compound & system & functional & remark & result \\
\hline
the reaction TiBr4* + SiCl3* → TiBr3* + SiBrCl3* on Si-terminated C49-TiSi2(021) (axes a < c < b) & - & harmonic transition-state theory on optB88-vdW//rev-vdW-DF2 & the same calculation in rev-vdW-DF2 missed its lab check on barriers; the surface itself rearranges; the path may rise further; only an estimate, as no saddle converged; further bonds break past the saddle & log10(k$_{rev}$/s⁻¹) at 300 °C, per site at unit coverages 12.7 \\
the reaction P2* → 2 P* on Ir(211) & - & harmonic transition-state theory on r2SCAN+rVV10//rev-vdW-DF2 & the same calculation in rev-vdW-DF2 missed its lab check on barriers & log10(k$_{rev}$/s⁻¹) at 300 °C, per site at unit coverages -2.3 \\
surface decomposition of Ru(PF$_3$)* to Ru* + PF$_3$* over Ru(0001) & - & harmonic transition-state theory on optB88-vdW//rev-vdW-DF2 & the same calculation in rev-vdW-DF2 missed its lab check on barriers & log10(k$_{rev}$/s⁻¹) at 300 °C, per site at unit coverages 8.4 \\
dissociation of adsorbed AlH(CH$_3$)$_2$ into adsorbed Al(CH$_3$)$_2$ and H on CO-precovered Al/Ni-terminated NiAl(110) (8.5 CO/nm²) & 0.94 nm² cell & harmonic transition-state theory on rev-vdW-DF2 & this method missed its lab check on clean surfaces' barriers; the products may have a lower form, or attract & log10(k$_{rev}$/s⁻¹) at 300 °C, per site at unit coverages 7.8 \\
BF* → B* + F* on B-precovered Mo(321) (23.4 B atoms/nm²) & 1.11 nm² cell & harmonic transition-state theory on optB88-vdW//rev-vdW-DF2 & the same calculation in rev-vdW-DF2 missed its lab check on clean surfaces' barriers; the surface itself rearranges; the layer rearranges into a lower form than its reference; the layer has a lower arrangement that the search missed & log10(k$_{rev}$/s⁻¹) at 300 °C, per site at unit coverages 6.8 \\
the reaction HCN* → CN* + H* on Si-terminated tetragonal MoSi2(112) & - & harmonic transition-state theory on rev-vdW-DF2 & this method missed its lab check on barriers & log10(k$_{rev}$/s⁻¹) at 300 °C, per site at unit coverages 2.3; log10 of the reaction probability per incident gas molecule at 300 °C -0.5 \\
the reaction SiFI3* → SiI3* + F* on Ru/Si-terminated CsCl-type RuSi(110) & - & harmonic transition-state theory on RPBE//rev-vdW-DF2 & only an estimate, as no saddle converged; further bonds break past the saddle & log10(k$_{rev}$/s⁻¹) at 300 °C, per site at unit coverages -2.9; log10 of the reaction probability per incident gas molecule at 300 °C -14.7 \\
the reaction O2* → 2 O* on Rh(211) precovered with 16.9 O per nm² & 1.07 nm² cell & harmonic transition-state theory on RPBE//rev-vdW-DF2 & the surface itself rearranges; an adsorbed state may be short-lived; the layer has a lower arrangement that the search missed; may include a further rebuilding of the surface; the layer is metastable; the products may have a lower form, or attract & log10(k$_{rev}$/s⁻¹) at 300 °C, per site at unit coverages 4.6 \\
surface reaction O$_2$* → 2 O* over the Si-terminated (110) plane of Mo$_3$Si & - & harmonic transition-state theory on optB88-vdW//rev-vdW-DF2 & the same calculation in rev-vdW-DF2 missed its lab check on barriers; a lower minimum than the products' lies just after the saddle; it probably has a faster way to split & log10(k$_{rev}$/s⁻¹) at 300 °C, per site at unit coverages -19.0 \\
dissociation of adsorbed SiH$_2$I$_2$ into adsorbed SiHI$_2$ and H on Ni/Si-terminated NiSi(010) (b < a < c setting) & - & harmonic transition-state theory on RPBE//rev-vdW-DF2 & a bond is so stretched that an adsorbate may be little more than its pieces & log10(k$_{rev}$/s⁻¹) at 300 °C, per site at unit coverages 8.8 \\
the reaction Ti(N(CH3)2)3(Cp)* → Ti(CH3NCH2)(N(CH3)2)2(Cp)* + H* on Al-terminated Al3Ti(110) & - & harmonic transition-state theory on r2SCAN+rVV10//rev-vdW-DF2 & the same calculation in rev-vdW-DF2 missed its lab check on barriers; may include the slab's own magnetism & log10(k$_{rev}$/s⁻¹) at 300 °C, per site at unit coverages 5.2 \\
reaction SiH2Cl2* → SiH2Cl* + Cl* on Co/Si-terminated CoSi(100) precovered with 8.5 Cl per nm² & 1.17 nm² cell & harmonic transition-state theory on RPBE//rev-vdW-DF2 & the surface itself rearranges; the layer rearranges into a higher form than its reference, and a lower one may exist & log10(k$_{rev}$/s⁻¹) at 300 °C, per site at unit coverages 2.3 \\
cyclo[CH(SiI$_3$)CHCHCHCH]* → cyclo[CH(SiI$_2$)CHCHCHCH]* + I* on the Si-terminated (111) surface of CoSi$_2$ & - & harmonic transition-state theory on RPBE//rev-vdW-DF2 & - & log10(k$_{rev}$/s⁻¹) at 300 °C, per site at unit coverages 1.9; log10 of the reaction probability per incident gas molecule at 300 °C -16.9 \\
Si-terminated NiSi$_2$(111): SiCl$_3$OC(CH$_3$)(CHC(CH$_3$)(O))* -> SiCl$_2$OC(CH$_3$)(CHC(CH$_3$)(O))* + Cl* & - & harmonic transition-state theory on r2SCAN+rVV10//rev-vdW-DF2 & the same calculation in rev-vdW-DF2 missed its lab check on barriers & log10(k$_{rev}$/s⁻¹) at 300 °C, per site at unit coverages -6.4; log10 of the reaction probability per incident gas molecule at 300 °C -0.4 \\
conversion of the adsorbates Al(CH$_3$CH(CH$_2$)CH$_3$)2 and CuCl into the adsorbates Al(CH$_3$CH(CH$_2$)CH$_3$)2Cl and Cu on θ-CuAl$_2$(001) terminated by aluminum & - & harmonic transition-state theory on optB88-vdW//rev-vdW-DF2 & the same calculation in rev-vdW-DF2 missed its lab check on barriers; the surface itself rearranges; the saddle has no imaginary mode on a rigid slab & log10(k$_{rev}$/s⁻¹) at 300 °C, per site at unit coverages 5.9 \\
H$_2$O$_2$* → 2 OH* on W(110) & - & harmonic transition-state theory on r2SCAN+rVV10//rev-vdW-DF2 & the same calculation in rev-vdW-DF2 missed its lab check on barriers; no saddle, as the path falls straight to the products; a reactant or product has no intact minimum & log10(k$_{rev}$/s⁻¹) at 300 °C, per site at unit coverages -21.0 \\
the reaction Al(CH3)3Cl* + TiCl3* → Al(CH3)2Cl* + Ti(CH3)Cl3* on Al-terminated γ-TiAl(110) & - & harmonic transition-state theory on RPBE//rev-vdW-DF2 & the saddle is only one stage's, and another may be higher; DFT didn't follow the whole path & log10(k$_{rev}$/s⁻¹) at 300 °C, per site at unit coverages 7.1 \\
SiH$_2$Cl$_2$* → SiHCl$_2$* + H* on Cu(111) & - & harmonic transition-state theory on RPBE//rev-vdW-DF2 & - & log10(k$_{rev}$/s⁻¹) at 300 °C, per site at unit coverages 9.0; log10 of the reaction probability per incident gas molecule at 300 °C -7.5 \\
splitting of C$_2$H$_5$* into CH$_3$* and CH$_2$* on the tetragonal WSi$_2$(112) surface with silicon as the outermost layer & - & harmonic transition-state theory on optB88-vdW//rev-vdW-DF2 & the same calculation in rev-vdW-DF2 missed its lab check on barriers; the surface itself rearranges & log10(k$_{rev}$/s⁻¹) at 300 °C, per site at unit coverages -9.9 \\
decomposition of adsorbed SiIN(C(CH$_3$)(NCH(CH$_3$)$_2$))(CH(CH$_3$)$_2$) to adsorbed SiN(C(CH$_3$)(NCH(CH$_3$)$_2$))(CH(CH$_3$)$_2$) and an adsorbed iodine atom on the Ni termination of δ-Ni$_2$Si(100) (indexed with b < a < c) & - & harmonic transition-state theory on RPBE//rev-vdW-DF2 & the surface itself rearranges; the barrier may be too low, as DFT didn't follow the whole path & log10(k$_{rev}$/s⁻¹) at 300 °C, per site at unit coverages 3.3 \\
dissociation of CH$_2$NC* into CH$_2$* and CN* on Mo/N-terminated β-Mo$_2$N(001) & - & harmonic transition-state theory on optB88-vdW//rev-vdW-DF2 & the same calculation in rev-vdW-DF2 missed its lab check on barriers & log10(k$_{rev}$/s⁻¹) at 300 °C, per site at unit coverages -0.1 \\
cleavage of SiH$_3$SiHSiH$_3$* into SiH$_3$SiH* and SiH$_3$* on MnP-type RhSi(011) terminated by Si (axis convention b < a < c) & - & harmonic transition-state theory on r2SCAN+rVV10//rev-vdW-DF2 & the same calculation in rev-vdW-DF2 missed its lab check on barriers & log10(k$_{rev}$/s⁻¹) at 300 °C, per site at unit coverages 2.6 \\
reaction Pt(CH3)(Cp)* → Pt(CH3)* + (Cp)* on Si-terminated PtSi(011) (axes b < a < c) & - & harmonic transition-state theory on RPBE//rev-vdW-DF2 & - & log10(k$_{rev}$/s⁻¹) at 300 °C, per site at unit coverages 4.7 \\
CH$_3$NCH$_2$* → CH$_3$NCH* + H* on Al/Co-terminated CoAl(110) & - & harmonic transition-state theory on r2SCAN+rVV10//rev-vdW-DF2 & the same calculation in rev-vdW-DF2 missed its lab check on barriers; the slab's lower magnetic state isn't used & log10(k$_{rev}$/s⁻¹) at 300 °C, per site at unit coverages 7.0; log10 of the reaction probability per incident gas molecule at 300 °C 0.0 \\